optB88-vdW gives InLaAgSr in P4mm, no. 99 a calculated bandgap energy of 0.00 eV.

HSE06 hybrid DFT predicts that InAgMgSe3 in Cm, no. 8 has a calculated bandgap energy of 1.19 eV.